Computed values

| Formula | Symmetry | System | Method | Average volume per atom [Å³ per atom] |
|---|---|---|---|---|
| ordered AlSb0.6As0.4 | Cm | - | BEEF-vdW | 28 |
| CSi5 | C2/m | - | DFT (PBEsol) | 16 |
| Ru2CoAl3 | P4/mmm | - | optB88-vdW | 13 |
| AgNi2VS4 | P-42m | +1.2% uniaxial strain along [110] | MACE-MPA-0 (machine-learned potential) | 21 |
| Li5NBr2 | Immm | at 12 GPa | r2SCAN+D4 | 13 |
| zinc-blende BeSe | - | +2.4% biaxial strain in the (111) plane | HSE06 hybrid DFT | 18 |
| Sc2TiN | Immm | - | rev-vdW-DF2 | 17 |
| RbAuH2I4 | I222 | - | r2SCAN meta-GGA | 34 |